Calculated properties

* LaYNb2O8 (P2), +1.5% biaxial strain in the (100) plane, other dimensions held: HSE06@PBE calculated minimum direct band gap 5.660 eV
* Tl3ZnCl5 (I4/mcm): DFT-PBE calculated minimum direct band gap 3.124 eV